Calculated properties

ordered Ba₀.₂₅Sr₀.₇₅Au in #229; r2SCAN; mean Bader basin volume (Ba) 25.8 Å³; mean Bader basin volume (Sr) 19.9 Å³; mean Bader basin volume (Au) 35.9 Å³
Cs₆HfS₄ in #186; HSE06; theoretical band gap 0.00 eV
As₄In₂Sr₃ in #58; r2SCAN+rVV10; electron effective mass 0.11 electron masses
ordered Cs₀.₅Rb₁.₅AgSb in #6; r2SCAN+rVV10; elastic constant (C11) 27.9 GPa; elastic constant (C12) 10.2 GPa; elastic constant (C13) 18.6 GPa; elastic constant (C22) 26.7 GPa; elastic constant (C23) 14.9 GPa; elastic constant (C33) 24.2 GPa
CeINbO₄ in #12; r2SCAN; volume 19.5 Å³ per atom
BaF₅IPb₂ in #129; r2SCAN; electrons per atom (filled shells, I 5p) 5.4; band centre from the valence band top (filled shells, I 5p) -0.78 eV; electrons per atom (filled shells, F 2p) 5.7; band centre from the valence band top (filled shells, F 2p) -3.56 eV
BaCuF₇Ni in #5; r2SCAN+U; electron effective mass 13.00 electron masses
Al₃CuRu₂ in #65; r2SCAN (remark: metallic, and in good metals electrons carry most of the heat); electronic thermal conductivity by Wiedemann Franz at 300 K 51 W/(m K); bulk over shear modulus 1.75; longitudinal sound speed 6.77 km/s; transverse sound speed 3.85 km/s; mean sound speed 4.28 km/s; Debye temperature 541 K; minimum lattice thermal conductivity 1.4 W/(m K)